Calculated properties

Calculations on $\mathrm{V_{N}}$-$\mathrm{Ca_{Ga}}$ in wurtzite gallium nitride [No. 186] (charge +1, spin 1/2, about Cs symmetry, nucleus: Ga with 3 N at 1.88 to 1.89 Å, 3.61 Å from the atom with the most spin) with DD-PBE0 on HSE06 geometries (remark: rough, as it's sensitive to the k-mesh; the isotropic part lacks core polarization) yield an isotropic hyperfine parameter a(⁶⁹Ga) of -11.5 MHz and a Ga-69 dipolar hyperfine constant A$_{dip}$ (A∥ = A$_{iso}$ + 2A_dip) of 21.5 MHz.